Simulation summary

At the DD-RSH-CAM with spin-orbit coupling level, ThTe2 in P-3m1 shows a calculated electronic band gap of 1.77 eV.